Simulation summary

With HSE06-D3(BJ)//r2SCAN+rVV10 with a ωB97M-V cluster correction, we obtain for the reaction O-BCl2* + H2 → O-BHCl* + HCl (co-reactant's ligand exchange; following O-H* + BCl3 → O-BCl2* + HCl; the grafted B is bonded to one O of the surface) on α-cristobalite SiO2(101) at a hydroxyl coverage of 4.9 nm⁻² (one OH per silanol Si) (slab area 1.63 nm² per cell) (remark: not checked against measurements) a pre-reaction adsorption energy (negative = energetically favorable) of -0.09 eV, a net energy change from isolated reactants to isolated products of 0.61 eV, an energy change on going from infinitely separated reactants to surface-bound products, before any desorb of 0.17 eV and a desorption energy of the gas-phase product of 0.44 eV.